Simulation summary

compound	space group	functional	formation enthalpy [eV per atom]
HfFeIrAl	No. 216	DFT-r2SCAN	-0.7